First-principles data

Crystal & Symmetry & Case & Functional & Remark & Result & lab value \\
\hline
ZrTiSi4 & F222 & - & DFT-PBE & - & density of electronic states g(E) within roughly 0.2 eV on either side of the Fermi level 0.350 states/eV per atom & - \\
rhombohedral germanium selenide & - & - & RPBE & doubtful: it relaxed to a cell whose proportions differ from the given one's by over 8% & single-crystal elastic constant C33 16.90 GPa; single-crystal elastic constant C44 18.51 GPa; Poisson's ratio (Voigt–Reuss–Hill average) 0.214; longitudinal sound speed in the polycrystalline material 3.061 km s⁻¹; transverse elastic wave velocity in the polycrystal 1.845 km s⁻¹; Debye temperature derived from elastic moduli 207.4 K & - \\
rhombohedral Ru₃Co₃Ni & R3m & +3% [0001] uniaxial strain & MACE-MPA-0 (machine-learned potential) & - & mean atomic volume 12.8 A^3/atom & - \\
β-quartz silica & - & +1% isotropic strain within the (101̄0) plane & non-SCC DFTB (tight binding) & - & total energy per atom referenced to zero strain 1.752 meV atom⁻¹; avg. in-plane stress (+ = tension) 2.155 GPa & - \\
orthorhombic TaRuO₄ & Pmn2₁ & - & SevenNet-0 (machine-learned potential) & - & mean atomic volume 11.5 A^3/atom & - \\
tetragonal Au₈O₃S & P4̄2m & -1.6% isotropic strain within the (001) plane & HSE06@PBE & - & computed energy gap 1.38 eV & - \\
VSnSe4 & P-3m1 & - & PBE+D3(BJ) & - & E_form -0.44 eV atom⁻¹ & - \\
tetragonal ordered Ba₀.₈Sr₀.₂O & I4/mmm & - & rigid-ion Morse (force field) & - & compression modulus 59 GPa & - \\
WMo & Cmmm & +2% biaxial strain in the (010) plane & DFT-PBE & - & lattice parameter along the a axis 3.234 Å; lattice parameter b 4.413 Å; lattice parameter c 4.582 Å; theoretical density 14.21 g/cc; ⟨dNN⟩ 2.735 Å; minimum first-shell distance around W 2.735 Å & - \\
β-Hg & I4/mmm & - & DFT-PBEsol & - & single-crystal elastic constant C44 -1.99 GPa & - \\
TiNbV2N4 & P3m1 & -1.5% biaxial strain in the (0001) plane & WC & - & density of electronic states g(E) within roughly 0.2 eV on either side of the Fermi level 0.457 states/eV per atom & - \\
beta′-MoO3 & P21/c & - & rVV10 & - & E_form -2.11 eV atom⁻¹ & MoO3 (molybdite, Pnma): formation enthalpy = -745.2 kJ/mol (298 K) \\